First-principles data

## strained GaAs:Ge with N_Ge = 2×10¹³ cm⁻³ and ε = +0.48%
VASP (r²SCAN) results
remark: the next with an even envelope
energy gap to the next level: 19.3 meV

## silicon under +0.3% strain with gallium impurities at a concentration of 1×10¹⁶/cm³
VASP (PBEsol) results
remark: the next with an even envelope
energy gap to the next level: 20.0 meV

## Si with 4×10¹³ cm⁻³ Al at +0.6% strain
effective-mass theory with HSE06 parameters and dopant level results
remark: the next with an even envelope
energy gap to the next level: 30.8 meV

## strained InP:Si with N_Si = 1.5×10¹³ cm⁻³ and ε = +0.6%
VASP (PBEsol) results
remark: the next with an even envelope
energy gap to the next level: 26.2 meV

## InP:Hg ([Hg] = 1×10¹⁶ cm⁻³, ε = +0.6%)
VASP (r²SCAN) results
remark: the next with an even envelope
energy gap to the next level: 29.1 meV

## Si with 1.3×10¹⁴ cm⁻³ As at +0.315% strain
VASP (r²SCAN) results
remark: the next with an even envelope
energy gap to the next level: 5.12 meV

## Mg-doped GaP (1×10¹⁴ cm⁻³) under +0.6% strain
VASP (PBEsol) results
remark: the next with an even envelope
energy gap to the next level: 31.2 meV

## GaP:Zn ([Zn] = 2×10¹⁶ cm⁻³, ε = +0.6%)
VASP (PBEsol) results
remark: the next with an even envelope
energy gap to the next level: 31.7 meV